Calculated properties

monoclinic hafnium dioxide (P21/c), Cr_Hf, minimum-energy configuration at every charge state by r2SCAN meta-GGA (remark: the supercell may bias an open shell's anisotropy; not checked against measurements) → linear strain dependence of the formation energy under in-plane biaxial tension on (001), defect charge -1, Fermi level pinned at the valence band edge 76 meV/%, dE_f/dε (uniaxial stress ∥ [100], tensile ε > 0, q = -1, EF = E_VBM) -31 meV/%
InGaZnO4 (P2/m), W on In's site next to Zn on Ga's site, with its cations ordered, in its lowest form at each charge by DD-r²SCAN (remark: the supercell may bias an open shell's anisotropy; not checked against measurements) → linear strain dependence of the formation energy under in-plane biaxial tension on (001), defect charge +1, Fermi level pinned at the valence band edge 67 meV/%, dE_f/dε (uniaxial stress ∥ [100], tensile ε > 0, q = +1, EF = E_VBM) 0 meV/%
MgO (magnesia), Mn_Mg, minimum-energy configuration at every charge state by r2SCAN meta-GGA (remark: the supercell may bias an open shell's anisotropy; not checked against measurements) → slope of the defect formation energy versus biaxial strain in the (001) plane (tensile positive) for charge state 0 -51 meV/%, slope of defect formation energy vs. axial tensile strain, uniaxial stress in the [110] direction, q = 0 -24 meV/%